Computed values

## cesium rubidium bismuth fluoride (Cs₂RbBiF₆) [R3]
DFT-r2SCAN results
magnetization M: 0.0 μ_B/atom

## FeNiSi [Pnma]
DFT-PBE results
ΔH_f: -0.4 eV atom⁻¹

## intermetallic TiFeCo₂Al₂ [P-3m1]
DFT-PBE results
ΔH_f: -0.6 eV atom⁻¹

## (HClO)₂(Cl₂) [P2₁/c]
r²SCAN+D4 results
theoretical smallest direct band-gap energy E_g,dir: 2.82 eV

## tantalum nickel boride (Ta₃Ni₂₀B₆) [Fm-3m]
DFT-r2SCAN results
volume: 10 Å³/atom

## scandium tantalum aluminum carbide (ScTaAl₃C₄) [P-6m2]
DFT-PBE results
incompressibility: 190 GPa

## intermetallic CsPbSn [I-4]
DFT-r2SCAN results
magnetization M: 0.0 μ_B/atom

## CrBr₂F [Immm]
r²SCAN+rVV10 results
volume: 21 Å³/atom

## Na₃Co₂SiO₆ [C2/m]
DFT-r2SCAN results
site magnetic moment (max.): 0.49 μ_B
saturation magnetic polarisation J_s: 0.10 T

## rubidium sodium beryllium fluoride (RbNaBe₂F₆) [Immm]
DFT-r2SCAN results
density: 2.77 g/cm³
atomisation energy per atom: 4.80 eV atom⁻¹

## CsDyZnSe3 [Cmcm]
DFT-HSE06 results
remark: 4f levels left out
theoretical band gap: 3.0 eV

## NaBeAsO₄ [I-4]
DFT-HSE06 results
theoretical smallest direct band-gap energy E_g,dir: 6.77 eV